Simulation summary

a free-standing (110) film of 6 cation layers cut from tetragonal (P42/nmc) HfO2, indexed on a 3.6 × 3.6 × 5.2 Å cell, with 2 HCl taken up on each face per 26 Å² cell; PBEsol on r2SCAN+rVV10 geometries (remark: not checked against measurements; it may have no barrier to the lower form; only metastable); γ_surf (mean of both faces, relative to the crystal and free HCl at 0 K) -0.01 J/m²; formation energy relative to monoclinic P21/c bulk and gas-phase HCl at 0 K 133.4 meV per cation
vacuum-separated ZrO2 (001) slab containing 6 cation layers and constructed from the monoclinic structure (space group P21/c), 1×2 surface cell, no adsorbates; PBEsol on r2SCAN+rVV10 geometries (remark: not checked against measurements); γ_surf (mean of both faces) 1.43 J/m²; energy with respect to the bulk monoclinic (P21/c) phase 400.0 meV per cation; abs(E_vac(top face) − E_vac(bottom face)) 0.00 eV
free-standing Hf0.5Zr0.5O2 slab (parent phase: tetragonal P42/nmc, orientation: (001), cation layers: 6), indices in the a, b, c = 3.6, 3.6, 5.2 Å setting, Hf/Zr alternating plane by plane, after adsorption of 2 NH3 per side per 26 Å² cell; PBEsol on r2SCAN+rVV10 geometries (remark: not checked against measurements; it may have no barrier to the lower form; only metastable); γ_surf (mean of both faces, relative to the crystal and free NH3 at 0 K) 0.43 J/m²; formation energy relative to monoclinic P21/c bulk and gas-phase NH3 at 0 K 222.1 meV per cation; E_ads per NH3 on the clean slab (negative if exothermic) -0.769 eV